Relaxed structures from a DFT study of interstitial Pt in MgZnO2 (Pmc21)

They can include metastable forms and reference structures, such as a clean host or a free molecule. Learned potentials proposed many of the starting structures, and made any amorphous part.

A periodic cell (Mg16O32PtZn16, charge +2), relaxed in r2SCAN with forces of up to 0.27 eV/Å left:
65
Lattice="-6.5291 5.614 5.1527 -6.5291 5.614 -5.1527 -6.5291 -5.614 5.1527" pbc="T T T"
Mg -6.436 4.694 -2.484
O -8.136 3.736 -2.123
Mg -9.818 4.826 -2.12
O -4.895 3.689 -1.944
O -9.814 6.759 -1.883
Mg -9.819 0.886 -0.051
Mg -6.582 0.948 -0.07
Zn -11.523 3.728 -0.07
Zn -8.115 3.722 -0.07
Zn -11.496 9.329 -0.068
Mg -3.284 1.034 -0.033
Zn -4.947 3.7 0.034
Mg -9.815 6.764 0.027
O -9.815 4.761 0.243
O -4.974 1.827 0.545
O -11.423 1.867 0.479
O -8.211 1.864 0.478
O -13.073 4.737 0.576
O -6.562 4.735 0.567
O -11.51 7.498 0.629
O -13 10.36 0.677
O -3.284 -0.565 1.066
Mg -9.817 4.787 2.229
Mg -9.815 -1.185 2.418
Zn -11.427 1.718 2.434
Zn -8.207 1.724 2.435
Zn -14.689 1.858 2.519
Zn -4.944 1.852 2.524
Mg -16.346 4.559 2.641
Mg -13.012 4.605 2.561
Mg -6.62 4.607 2.556
Zn -14.752 7.421 2.581
Zn -11.486 7.456 2.601
Mg -6.663 -0.922 2.665
O -4.967 -1.875 3.041
O -9.816 0.647 2.994
O -11.262 3.697 3.008
O -8.369 3.699 2.998
O -14.634 3.735 3.132
O -4.999 3.732 3.129
O -16.344 6.477 3.123
O -13.119 6.486 3.11
O -9.813 6.509 3.124
O -8.204 -1.923 3.21
O -13.048 0.948 3.188
O -6.589 0.945 3.185
Pt -9.808 2.966 4.285
Mg -9.815 0.605 5.009
Mg -6.517 -4.674 5.079
Mg -13.035 1.026 5.139
Mg -6.595 1.023 5.137
Zn -14.661 3.716 5.086
Zn -8.151 -1.92 5.188
O -11.258 1.963 5.559
O -8.368 1.956 5.56
O -16.343 4.607 5.617
O -8.124 -3.791 5.695
O -9.813 -1.085 5.835
O -14.65 1.885 5.783
O -13.159 4.751 5.828
Zn -8.213 4.035 5.903
Zn -11.414 4.057 5.879
Zn -11.398 1.82 7.717
Zn -14.669 1.844 7.756
O -13.03 0.876 8.255

A periodic cell (Mg40O80PtZn40), relaxed in r2SCAN with forces of up to 0.35 eV/Å left:
161
Lattice="13.0582 0 0 6.5291 5.614 -10.3053 6.5291 11.228 5.1527" pbc="T T T"
Zn 8.15 7.457 -7.759
Mg 9.786 10.271 -7.77
Mg 9.788 4.648 -7.735
Mg 6.532 4.656 -7.702
Mg 13.037 4.658 -7.716
Mg 16.315 4.662 -7.7
Zn 11.414 7.484 -7.74
Zn 14.668 7.482 -7.707
Zn 17.95 7.485 -7.714
Mg 13.038 10.272 -7.729
Mg 16.301 10.263 -7.729
Mg 19.572 10.262 -7.725
O 21.22 9.341 -7.2
O 19.563 12.156 -7.196
O 6.522 6.529 -7.118
O 9.784 6.519 -7.136
O 13.035 6.526 -7.12
O 16.31 6.535 -7.122
O 11.406 9.365 -7.146
O 14.669 9.366 -7.136
O 17.931 9.364 -7.148
O 13.052 12.14 -7.094
O 16.297 12.142 -7.139
O 22.8 12.111 -7.075
Mg 19.586 12.241 -5.252
Zn 4.909 3.749 -5.15
Zn 11.399 3.756 -5.155
Mg 6.515 6.592 -5.157
Mg 9.779 6.574 -5.169
Mg 13.033 6.576 -5.156
Mg 16.315 6.591 -5.152
Zn 8.205 9.34 -5.236
Zn 11.412 9.36 -5.158
Zn 17.945 9.373 -5.154
Mg 16.312 12.181 -5.167
Zn 8.14 3.782 -5.149
Zn 14.698 3.806 -5.147
Zn 14.674 9.36 -5.15
Mg 13.055 12.179 -5.13
Mg 22.829 12.168 -5.123
Zn 14.68 14.964 -5.144
Zn 17.946 14.967 -5.15
Zn 21.195 14.96 -5.103
Zn 24.485 14.959 -5.054
O 19.633 10.352 -4.749
O 9.784 4.712 -4.551
O 13.036 4.702 -4.562
O 16.34 4.718 -4.574
O 8.153 7.486 -4.572
O 11.402 7.477 -4.572
O 14.668 7.473 -4.58
O 17.945 7.492 -4.576
O 13.039 10.306 -4.552
O 16.304 10.315 -4.562
O 17.952 13.074 -4.575
O 16.317 15.91 -4.551
O 6.516 4.731 -4.547
O 9.784 10.298 -4.529
O 11.412 13.058 -4.531
O 14.689 13.082 -4.548
O 21.202 13.074 -4.53
O 13.069 15.909 -4.506
O 19.563 15.916 -4.527
O 22.83 15.912 -4.515
Mg 19.747 10.379 -2.838
Zn 4.908 1.857 -2.57
Zn 8.162 1.863 -2.566
Zn 11.414 1.857 -2.556
Zn 14.69 1.858 -2.56
Mg 13.035 4.639 -2.593
Mg 16.313 4.617 -2.613
Mg 6.516 4.659 -2.58
Mg 9.773 4.654 -2.583
Zn 8.139 7.488 -2.589
Zn 11.397 7.465 -2.588
Zn 14.653 7.457 -2.593
Zn 17.931 7.47 -2.583
Mg 9.818 10.266 -2.57
Mg 13.046 10.268 -2.592
Mg 16.326 10.258 -2.589
Zn 14.698 13.087 -2.561
Zn 17.953 13.077 -2.589
Zn 21.239 13.113 -2.556
Zn 11.435 13.085 -2.545
O 18.112 9.446 -2.304
O 4.891 3.744 -1.999
O 11.402 3.749 -1.998
O 14.668 3.749 -2.006
O 8.144 3.755 -1.992
O 6.511 6.541 -1.971
O 9.758 6.527 -1.976
O 13.02 6.505 -1.989
O 16.299 6.497 -2.044
O 11.428 9.345 -1.996
O 14.675 9.349 -2.038
O 8.157 9.383 -2.001
O 9.793 12.133 -1.955
O 13.067 12.129 -1.957
O 16.334 12.122 -1.956
O 19.596 12.136 -1.967
O 11.422 14.974 -1.987
O 14.692 14.971 -1.981
O 17.942 14.957 -1.988
O 21.204 14.987 -1.982
Zn 18.644 9.718 -0.519
Mg 16.177 6.397 -0.084
Zn 14.533 9.288 -0.066
Mg 3.258 0.937 -0.004
Mg 6.52 0.936 0.002
Mg 13.032 0.914 0
Zn 4.882 3.722 -0.005
Zn 8.154 3.694 -0.007
Zn 11.383 3.702 -0.009
Zn 14.614 3.674 -0.013
Mg 6.527 6.482 -0.004
Mg 9.737 6.531 -0.007
Mg 12.939 6.487 -0.016
Zn 8.312 9.333 -0.007
Zn 11.419 9.32 -0.008
Mg 9.816 12.196 0.021
Mg 13.073 12.171 0.021
Mg 16.289 12.251 0.011
Mg 19.66 12.337 0.002
Mg 9.78 0.948 0.062
O 1.608 1.801 0.567
O 4.888 1.836 0.581
O 8.141 1.833 0.613
O 11.421 1.836 0.606
O 3.194 4.57 0.572
O 6.538 4.625 0.604
O 13.004 4.636 0.601
O 9.765 4.671 0.601
O 11.349 7.447 0.568
O 14.55 7.359 0.559
O 8.117 7.473 0.578
O 9.852 10.327 0.622
O 12.993 10.294 0.607
O 19.884 10.496 0.629
O 11.448 13.1 0.591
O 17.961 13.095 0.594
O 14.664 13.153 0.601
O 21.286 13.173 0.603
O 4.826 6.985 0.697
Pt 16.93 8.774 0.657
O 15.927 10.534 0.782
Zn 14.697 7.484 2.535
Zn 8.132 7.484 2.585
Zn 11.397 7.483 2.555
Mg 6.519 10.268 2.575
Mg 9.794 10.268 2.591
Mg 13.06 10.251 2.576
Zn 4.864 7.477 2.694
Mg 16.289 10.298 2.73
O 14.654 9.331 3.233
O 8.156 9.363 3.169
O 11.419 9.354 3.17
O 9.797 12.141 3.178
O 13.062 12.125 3.181
O 19.581 12.143 3.182
O 17.983 9.396 3.297
O 16.317 12.184 3.257

A periodic cell (Mg16O32PtZn16), relaxed in r2SCAN with forces of up to 0.43 eV/Å left:
65
Lattice="-6.5291 5.614 5.1527 -6.5291 5.614 -5.1527 -6.5291 -5.614 5.1527" pbc="T T T"
Mg -6.499 4.569 -2.569
Mg -9.816 4.546 -2.524
O -9.801 6.468 -2.124
O -8.157 3.72 -1.969
O -4.806 4.037 -1.733
Zn -4.279 2.219 -1.631
Mg -9.832 6.531 -0.108
Zn -11.472 9.416 -0.076
Mg -13.062 0.961 0.021
Mg -9.81 0.979 -0.042
Zn -11.472 3.731 0.037
Zn -8.218 3.732 0.007
O -11.506 7.477 -0.03
Mg -6.565 0.909 0.188
Mg -3.171 0.825 0.346
Zn -4.97 3.902 0.278
O -4.852 1.887 0.503
O -13.16 4.643 0.486
O -11.43 1.848 0.602
O -8.213 1.875 0.589
O -9.84 4.708 0.598
O -13.089 10.306 0.596
O -6.657 4.729 0.677
Pt -12.182 7.025 1.851
Mg -9.778 -0.856 2.523
Zn -8.263 1.961 2.535
Mg -13.114 4.606 2.522
Zn -14.699 7.474 2.513
Mg -6.563 -1.06 2.563
Zn -14.652 1.845 2.632
Zn -11.461 1.838 2.582
Zn -4.92 1.88 2.64
Mg -16.308 4.684 2.617
Mg -6.618 4.7 2.628
Mg -9.888 4.753 2.596
O -6.61 0.877 2.911
O -4.938 3.798 3.046
O -8.242 -1.898 3.135
O -11.474 3.723 3.141
O -4.936 -1.897 3.204
O -13.069 0.855 3.19
O -9.803 0.959 3.177
O -14.727 3.705 3.186
O -8.241 3.791 3.169
O -16.341 6.558 3.157
O -13.291 6.354 3.425
O -9.509 6.456 3.521
Mg -6.736 0.859 4.852
Zn -8.259 -1.936 5.132
Mg -13.127 0.938 5.142
Mg -9.889 0.932 5.133
Zn -11.47 3.707 5.118
Zn -8.195 3.719 5.147
Zn -14.725 3.731 5.156
O -8.258 1.827 5.638
O -14.773 1.831 5.729
O -11.506 1.826 5.731
O -16.37 4.708 5.712
O -8.114 -3.745 5.827
O -9.776 -0.897 5.822
O -13.089 4.604 5.784
O -9.845 4.552 5.838
Zn -14.642 1.828 7.702
Zn -11.433 1.859 7.709
O -13.032 0.937 8.365

A periodic cell (Mg16O32PtZn16), relaxed in r2SCAN with forces of up to 0.24 eV/Å left:
65
Lattice="-6.5291 5.614 5.1527 -6.5291 5.614 -5.1527 -6.5291 -5.614 5.1527" pbc="T T T"
Mg -6.486 4.638 -2.611
O -4.876 3.748 -1.969
O -8.142 3.798 -1.995
O -9.78 6.502 -1.969
Mg -3.264 0.923 -0.076
Mg -9.835 1.157 -0.052
Mg -6.446 1.16 -0.052
Zn -11.488 3.771 0.008
Zn -4.797 3.769 0.004
Zn -8.138 3.864 -0.015
Mg -9.872 6.43 0.001
Mg -13.059 6.631 0.034
Zn -11.447 9.364 -0.023
O -11.496 1.927 0.591
O -4.785 1.929 0.59
O -8.14 2.012 0.575
O -9.833 4.619 0.621
O -6.447 4.623 0.621
O -13.059 4.767 0.604
O -11.389 7.497 0.568
O -13.072 10.311 0.586
O -10.164 -0.636 0.729
O -6.103 -0.627 0.742
Zn -14.677 1.632 2.362
Mg -3.27 -0.98 2.539
Zn -11.373 7.508 2.546
Zn -11.419 1.866 2.565
Zn -8.14 1.857 2.554
Zn -4.878 1.865 2.561
Mg -9.785 4.622 2.575
Mg -6.5 4.62 2.574
Mg -16.301 4.698 2.567
Mg -13.049 4.696 2.57
Zn -14.668 7.522 2.598
Mg -9.777 -0.917 2.676
Mg -6.504 -0.92 2.684
O -14.676 3.6 2.822
O -9.785 6.506 3.12
O -16.321 6.581 3.142
O -13.019 6.579 3.142
O -4.877 -1.872 3.187
O -13.043 0.891 3.186
O -9.784 0.978 3.23
O -6.503 0.975 3.236
O -8.143 3.749 3.154
O -11.446 3.754 3.161
O -4.842 3.752 3.162
O -8.143 -1.911 3.269
Zn -14.679 2.958 4.585
Mg -6.491 -4.692 5.077
Zn -11.368 3.75 5.128
Zn -8.145 3.756 5.127
Zn -8.142 -1.88 5.243
Mg -12.947 0.82 5.156
Mg -9.757 1.019 5.183
O -8.142 -3.824 5.608
O -14.675 1.499 5.736
O -11.426 1.883 5.721
O -9.743 4.699 5.737
O -9.756 -0.846 5.753
O -8.143 1.908 5.775
Pt -14.662 4.93 5.776
Zn -14.671 1.876 7.718
Zn -11.443 1.889 7.7
O -13.031 0.89 8.274

A periodic cell (Mg16O32PtZn16, charge +1, atomic moments summing to 0.9 μB), relaxed in r2SCAN with forces of up to 0.30 eV/Å left:
65
Lattice="-6.5291 5.614 5.1527 -6.5291 5.614 -5.1527 -6.5291 -5.614 5.1527" pbc="T T T"
Mg -6.541 4.524 -2.652
Mg -9.653 4.757 -2.239
O -4.897 3.719 -1.981
O -8.108 3.669 -1.938
O -9.784 6.663 -1.913
Mg -9.761 0.908 -0.046
Mg -6.595 1.019 0.001
Mg -3.204 1.008 -0.003
Zn -8.102 3.719 0.019
Zn -4.894 3.739 0.001
Mg -13.048 6.701 0.03
Mg -9.8 6.704 0.021
Zn -11.429 9.359 -0.028
Zn -11.426 3.75 0.079
O -13.093 4.758 0.412
O -9.759 4.763 0.391
O -11.427 1.818 0.466
O -13.077 10.266 0.546
O -4.897 1.822 0.557
O -8.219 1.885 0.604
O -6.516 4.661 0.643
O -11.423 7.516 0.672
O -6.732 -0.712 0.915
O -3.091 -0.733 0.901
Zn -11.406 1.406 2.343
Mg -9.692 4.726 2.385
Mg -13.154 4.752 2.415
Mg -9.776 -1.111 2.49
Zn -4.895 1.877 2.55
Zn -14.734 7.465 2.547
Zn -14.66 1.885 2.582
Zn -8.183 1.88 2.576
O -11.431 3.914 2.631
Mg -16.333 4.636 2.608
Mg -6.517 4.633 2.607
Zn -11.424 7.437 2.648
Mg -6.681 -0.858 2.926
O -4.901 -1.795 3.06
O -9.727 0.742 3.097
O -13.096 0.771 3.115
O -8.216 -1.96 3.224
O -6.532 1.048 3.247
O -4.895 3.74 3.159
O -14.652 3.776 3.155
O -8.195 3.771 3.15
O -16.342 6.523 3.153
O -13.098 6.531 3.186
O -9.761 6.502 3.178
Pt -11.351 2.967 4.28
Mg -6.562 -4.71 5.114
Mg -9.729 0.845 5.09
Mg -13.114 0.863 5.111
Zn -14.582 3.762 5.143
Zn -8.267 3.759 5.14
Zn -8.217 -1.908 5.183
O -14.646 1.881 5.731
O -8.206 1.877 5.728
O -16.307 4.653 5.689
O -8.11 -3.744 5.764
O -9.8 -0.963 5.799
O -11.402 1.686 5.782
Zn -11.447 4.451 6.159
Zn -14.654 1.838 7.704
Zn -11.439 1.861 7.802
O -13.052 0.898 8.318

A periodic cell (Mg40O80PtZn40, charge +1, atomic moments summing to 0.9 μB), relaxed in r2SCAN with forces of up to 0.29 eV/Å left:
161
Lattice="13.0582 0 0 6.5291 5.614 -10.3053 6.5291 11.228 5.1527" pbc="T T T"
Zn 8.178 7.069 -8.006
Mg 9.896 10.34 -7.85
Mg 9.817 4.531 -7.828
Mg 6.513 4.554 -7.811
Zn 11.429 7.477 -7.767
Zn 17.969 7.486 -7.762
Mg 19.502 10.356 -7.817
Mg 13.051 4.664 -7.747
Mg 16.335 4.668 -7.743
Zn 14.693 7.475 -7.733
Mg 13.064 10.243 -7.724
Mg 16.321 10.246 -7.719
O 21.222 9.496 -7.596
O 6.502 6.416 -7.214
O 9.85 6.387 -7.234
O 13.052 6.534 -7.143
O 16.341 6.542 -7.143
O 11.413 9.355 -7.14
O 14.692 9.353 -7.146
O 17.976 9.363 -7.132
O 13.063 12.127 -7.149
O 16.32 12.131 -7.148
O 22.863 12.144 -7.105
O 19.572 12.166 -7.096
Pt 8.247 8.526 -5.96
Zn 4.887 3.732 -5.171
Zn 8.162 3.709 -5.193
Zn 11.445 3.714 -5.177
Zn 14.696 3.771 -5.173
Mg 9.886 6.439 -5.243
Mg 6.467 6.475 -5.224
Mg 13.069 6.573 -5.169
Mg 16.326 6.582 -5.168
Zn 14.68 9.358 -5.159
Mg 13.058 12.17 -5.171
Mg 16.315 12.177 -5.17
Zn 14.685 14.949 -5.247
Zn 17.954 15.013 -5.213
Zn 24.496 15.001 -5.196
Zn 11.359 9.359 -5.142
Zn 17.997 9.368 -5.139
Mg 19.522 12.286 -5.139
Mg 22.903 12.272 -5.143
Zn 21.224 14.969 -5.134
O 9.803 4.627 -4.571
O 6.535 4.653 -4.572
O 13.052 4.698 -4.568
O 16.333 4.707 -4.567
O 11.415 7.462 -4.594
O 14.695 7.476 -4.587
O 17.981 7.474 -4.59
O 13.038 10.296 -4.576
O 16.32 10.302 -4.576
O 11.473 13.146 -4.574
O 14.684 13.086 -4.603
O 17.896 13.16 -4.576
O 13.083 15.927 -4.623
O 16.297 15.92 -4.636
O 19.584 15.925 -4.571
O 22.861 15.923 -4.567
O 8.202 7.223 -4.493
O 21.216 13.068 -4.538
O 9.972 10.512 -4.276
O 19.364 10.531 -4.268
Zn 8.131 10.097 -4.191
Zn 4.938 1.874 -2.603
Zn 8.165 1.877 -2.594
Zn 11.381 1.879 -2.593
Zn 14.69 1.891 -2.555
Mg 13.059 4.648 -2.592
Mg 6.537 4.652 -2.605
Mg 9.788 4.651 -2.606
Mg 16.319 4.65 -2.59
Zn 11.43 7.464 -2.605
Zn 14.688 7.478 -2.604
Zn 17.951 7.469 -2.601
Mg 13.069 10.248 -2.608
Mg 16.297 10.252 -2.609
Zn 11.431 13.091 -2.582
Zn 14.686 13.052 -2.614
Zn 17.953 13.082 -2.588
Zn 8.156 7.451 -2.498
Zn 21.22 13.122 -2.536
Mg 9.939 10.347 -2.289
Mg 19.421 10.353 -2.278
O 8.149 9.431 -2.131
O 4.907 3.751 -2.03
O 8.162 3.758 -1.993
O 11.416 3.754 -2.016
O 14.688 3.758 -1.984
O 6.52 6.526 -1.971
O 9.794 6.527 -1.976
O 13.06 6.524 -2.015
O 16.319 6.528 -2.019
O 14.685 9.352 -1.996
O 13.056 12.117 -1.999
O 16.321 12.121 -1.998
O 14.691 14.934 -2.038
O 11.417 14.965 -2.003
O 17.973 14.955 -2.007
O 21.223 15.018 -2.009
O 11.502 9.307 -1.928
O 17.861 9.31 -1.921
O 9.797 12.231 -1.882
O 19.586 12.234 -1.876
Mg 3.302 0.935 -0.114
Mg 13.023 0.939 -0.113
Zn 4.919 3.73 -0.057
Mg 13.063 6.58 -0.057
Mg 16.319 6.584 -0.062
Mg 6.544 0.96 -0.008
Mg 9.785 0.96 0.001
Zn 8.164 3.742 -0.003
Zn 11.41 3.74 -0.038
Zn 14.688 3.766 0.021
Mg 6.511 6.54 0.002
Mg 9.81 6.541 -0.001
Zn 8.158 9.34 -0.001
Zn 14.694 9.354 -0.011
Mg 13.067 12.168 -0.025
Mg 16.312 12.168 -0.024
Zn 11.498 9.322 0.055
Zn 17.878 9.322 0.062
Mg 9.795 12.242 0.073
Mg 19.589 12.242 0.079
O 1.634 1.812 0.428
O 4.894 1.855 0.547
O 3.305 4.717 0.509
O 13.024 4.718 0.535
O 8.161 7.469 0.53
O 9.797 10.302 0.488
O 19.578 10.301 0.489
O 8.163 1.863 0.588
O 11.435 1.859 0.554
O 6.528 4.679 0.609
O 9.793 4.683 0.614
O 11.432 7.446 0.594
O 17.948 7.446 0.6
O 14.691 7.464 0.579
O 13.084 10.315 0.622
O 16.296 10.318 0.63
O 11.461 13.088 0.577
O 14.689 13.069 0.57
O 17.921 13.078 0.587
O 21.222 13.134 0.615
Zn 8.163 7.45 2.547
Mg 9.795 10.26 2.492
Mg 19.58 10.258 2.493
Zn 4.906 7.479 2.584
Zn 11.414 7.486 2.575
Zn 14.692 7.465 2.567
Mg 13.082 10.273 2.585
Mg 16.302 10.272 2.594
O 8.158 9.355 3.06
O 11.422 9.379 3.105
O 17.96 9.371 3.117
O 9.813 12.128 3.076
O 19.567 12.127 3.078
O 14.691 9.339 3.186
O 13.074 12.142 3.179
O 16.308 12.14 3.187

A periodic cell (Mg16O32PtZn16, charge +1, atomic moments summing to 0.9 μB), relaxed in r2SCAN with forces of up to 0.19 eV/Å left:
65
Lattice="-6.5291 5.614 5.1527 -6.5291 5.614 -5.1527 -6.5291 -5.614 5.1527" pbc="T T T"
Mg -6.499 4.703 -2.635
O -8.142 3.67 -2.288
O -4.935 3.769 -1.958
O -9.806 6.549 -1.986
Zn -8.126 3.068 -0.541
Mg -9.835 0.826 0.028
Mg -6.454 0.819 0.03
Zn -4.861 3.748 0.014
Zn -11.441 3.75 0.009
Mg -9.928 6.73 -0.041
Zn -11.442 9.379 0.045
Mg -3.242 1.05 0.064
Mg -13.053 1.05 0.063
O -13.059 10.378 0.543
O -8.143 1.626 0.602
O -11.369 1.881 0.595
O -4.925 1.88 0.598
O -13.08 4.699 0.598
O -11.53 7.546 0.633
O -10.184 4.978 0.843
Pt -8.153 4.967 0.822
O -6.127 4.972 0.837
Zn -14.676 7.291 2.385
Mg -3.261 -0.914 2.521
Mg -9.79 -0.99 2.621
Mg -6.511 -0.989 2.623
Zn -14.675 1.879 2.636
Zn -11.378 1.892 2.569
Zn -8.15 1.868 2.595
Zn -4.922 1.886 2.572
Mg -16.304 4.638 2.563
Mg -13.053 4.637 2.559
Zn -11.442 7.492 2.605
Mg -9.885 4.735 2.807
Mg -6.415 4.731 2.802
O -9.783 0.903 3.149
O -8.15 3.765 3.149
O -8.15 -1.882 3.17
O -4.833 -1.839 3.192
O -13.018 0.935 3.166
O -6.518 0.903 3.153
O -11.471 3.728 3.233
O -4.828 3.725 3.232
O -14.678 3.76 3.203
O -16.286 6.514 3.206
O -13.067 6.511 3.209
O -9.8 6.632 3.272
Zn -8.154 -1.865 5.148
Mg -9.784 0.933 5.106
Mg -6.518 0.932 5.109
Mg -12.899 1.113 5.11
Zn -14.68 3.764 5.168
Zn -11.387 3.77 5.197
Zn -8.149 3.758 5.199
O -8.151 1.849 5.62
O -14.677 1.82 5.717
O -9.768 4.764 5.698
O -8.148 -3.705 5.815
O -9.754 -0.913 5.753
O -11.299 1.935 5.784
O -16.321 4.613 5.814
O -13.04 4.609 5.817
Zn -14.672 1.849 7.755
Zn -11.379 1.887 7.756
O -13.016 1.016 8.421

A periodic cell (Mg16O32PtZn16, charge +3, atomic moments summing to 1 μB), relaxed in r2SCAN with forces of up to 0.13 eV/Å left:
65
Lattice="-6.5291 5.614 5.1527 -6.5291 5.614 -5.1527 -6.5291 -5.614 5.1527" pbc="T T T"
Mg -6.529 4.617 -2.673
O -4.89 3.688 -2.149
O -9.794 6.694 -2.116
O -8.15 3.805 -2.012
Mg -3.346 0.823 -0.196
Zn -5.018 3.716 -0.215
Mg -6.612 0.915 -0.099
Zn -11.435 3.747 -0.037
Zn -8.141 3.732 -0.035
Mg -9.851 6.529 -0.034
Mg -9.849 1.149 0.107
Zn -11.508 9.291 0.062
O -4.945 1.808 0.516
O -9.788 4.669 0.515
O -11.468 7.436 0.495
O -13.077 10.313 0.504
O -11.54 1.894 0.637
O -8.143 1.868 0.631
O -13.09 4.644 0.569
O -6.494 4.602 0.639
Mg -9.822 -0.975 2.422
Mg -6.513 -1.002 2.515
Mg -3.246 -0.93 2.514
Zn -5.296 1.725 2.531
Mg -13.016 4.632 2.527
Mg -9.765 4.579 2.484
Zn -11.45 7.405 2.494
Zn -11.392 1.852 2.612
Zn -8.256 1.851 2.608
Mg -6.485 4.632 2.59
Zn -14.706 7.542 2.557
O -8.184 -1.929 2.914
O -4.732 3.636 3.031
O -9.804 6.469 3.02
O -4.879 -1.799 3.145
O -11.401 3.726 3.146
O -8.12 3.722 3.141
O -13.089 6.512 3.101
O -9.816 0.815 3.192
O -6.702 0.793 3.247
Zn -14.424 1.815 3.229
O -12.907 0.776 3.27
O -14.622 3.759 3.27
O -16.333 6.714 3.297
Mg -16.246 4.843 3.379
Zn -8.042 -1.827 4.858
Mg -6.611 -4.627 5.149
Zn -11.383 3.675 5.125
Zn -8.2 3.691 5.117
Mg -9.793 0.85 5.193
Mg -6.601 0.907 5.202
Mg -12.95 0.837 5.259
Zn -14.598 3.731 5.359
O -16.348 4.733 5.507
O -8.349 -3.674 5.649
O -14.668 1.787 5.552
O -9.776 -1.15 5.693
O -8.208 1.831 5.744
O -12.994 4.699 5.721
O -9.787 4.673 5.716
O -11.382 1.817 5.774
Pt -9.722 -2.796 6.914
Zn -14.699 1.765 7.626
Zn -11.433 1.93 7.743
O -13.063 0.914 8.308

A periodic cell (Mg16O32PtZn16, charge +3, atomic moments summing to 0.9 μB), relaxed in r2SCAN with forces of up to 0.20 eV/Å left:
65
Lattice="-6.5291 5.614 5.1527 -6.5291 5.614 -5.1527 -6.5291 -5.614 5.1527" pbc="T T T"
O -6.738 4.82 -4.366
Mg -9.836 4.716 -2.523
Mg -6.688 4.755 -2.371
O -4.969 3.769 -2.169
O -8.263 3.781 -1.899
O -9.822 6.741 -1.852
Mg -6.564 0.949 -0.064
Mg -3.266 0.954 -0.061
Mg -9.809 0.926 -0.038
Zn -4.941 3.78 -0.032
Mg -13.035 6.609 0.031
Zn -8.193 3.644 0.064
Zn -11.479 3.665 0.061
Mg -9.715 6.322 0.324
O -4.911 1.878 0.417
O -11.28 7.576 0.488
O -11.441 1.786 0.608
O -8.172 1.774 0.603
O -13.078 4.715 0.63
O -6.565 4.689 0.551
O -9.832 4.501 0.726
Zn -11.692 9.492 0.794
Zn -14.603 1.862 2.434
Zn -5.062 1.867 2.365
Zn -11.454 1.89 2.574
Zn -8.156 1.884 2.575
Mg -13.151 4.639 2.615
Mg -6.564 4.66 2.556
Zn -14.739 7.551 2.576
Mg -6.459 -0.882 2.69
Mg -9.843 4.534 2.676
Zn -11.448 7.428 2.742
Mg -9.79 -0.902 2.755
O -4.857 3.755 2.872
O -8.128 -1.862 3.039
O -9.808 0.981 3.136
O -14.923 3.738 3.14
O -13.104 6.535 3.118
O -9.809 6.477 3.096
O -4.887 -1.827 3.246
O -6.52 0.97 3.228
O -11.531 3.747 3.229
O -8.153 3.748 3.22
O -16.325 6.546 3.155
O -13.097 1.008 3.255
Pt -16.408 2.942 4.343
Mg -6.543 -4.648 5.139
Zn -8.128 -1.824 5.083
Mg -9.77 1.08 5.09
Mg -13.005 0.976 5.208
Zn -11.401 3.758 5.198
Zn -8.228 3.773 5.191
O -9.801 -0.858 5.48
O -8.186 -3.701 5.65
O -16.35 4.585 5.717
O -11.4 1.895 5.787
O -8.128 1.905 5.757
Zn -14.463 3.713 5.772
O -9.822 4.766 5.818
O -14.664 1.796 5.854
O -12.96 4.781 5.859
Mg -9.851 -0.791 7.443
Zn -11.412 1.924 7.769
Zn -14.653 1.801 7.877
O -13.016 0.894 8.341

A periodic cell (Mg16O32PtZn16), relaxed in r2SCAN with forces of up to 0.37 eV/Å left:
65
Lattice="-6.5291 5.614 5.1527 -6.5291 5.614 -5.1527 -6.5291 -5.614 5.1527" pbc="T T T"
Mg -6.525 4.636 -2.5
Mg -9.756 4.698 -2.431
O -9.822 6.677 -2.284
O -4.856 3.718 -2.064
O -8.132 3.689 -1.95
Mg -9.922 7.792 -0.657
Mg -6.448 0.93 -0.098
Zn -4.764 3.711 -0.097
Mg -9.776 0.985 0.017
Zn -11.488 3.632 0.021
Zn -7.975 3.619 0.031
Mg -13.013 6.565 0.046
Zn -11.596 9.586 0.141
Mg -3.249 0.922 0.23
O -4.908 1.877 0.534
O -11.471 1.734 0.607
O -8.064 1.73 0.595
O -6.322 4.589 0.641
O -13.048 4.669 0.605
Pt -9.061 5.821 0.623
O -11.491 7.675 0.554
O -13.198 10.401 0.7
O -9.823 3.985 0.894
Zn -5.086 1.859 2.44
Mg -9.759 -0.98 2.544
Zn -14.54 1.836 2.511
Zn -11.328 7.406 2.514
Mg -6.498 -0.983 2.623
Zn -11.406 1.836 2.585
Zn -8.155 1.849 2.576
Mg -13.056 4.595 2.569
Mg -6.489 4.604 2.593
Zn -14.676 7.442 2.58
Mg -9.786 4.571 2.803
O -8.144 -1.934 3.106
O -13.025 6.478 3.104
O -4.871 -1.883 3.208
O -13.02 0.884 3.238
O -9.772 0.88 3.171
O -6.545 0.874 3.232
O -14.737 3.707 3.214
O -16.314 6.512 3.203
O -11.476 3.682 3.271
O -8.082 3.686 3.275
O -4.801 3.663 3.294
O -9.842 6.48 3.415
Mg -6.57 -4.657 5.101
Zn -8.144 -1.862 5.093
Mg -9.787 0.93 5.141
Mg -13.069 0.883 5.208
Zn -11.39 3.68 5.244
Zn -8.182 3.683 5.248
Zn -14.559 3.989 5.182
O -14.671 2.078 5.609
O -8.121 -3.708 5.717
O -16.319 4.686 5.72
O -9.734 -0.928 5.752
O -11.422 1.798 5.773
O -8.158 1.8 5.761
O -12.948 4.746 5.818
O -9.786 4.629 5.867
Mg -9.792 -0.946 7.707
Zn -11.408 1.855 7.746
Zn -14.774 1.75 7.752
O -13.049 0.881 8.298
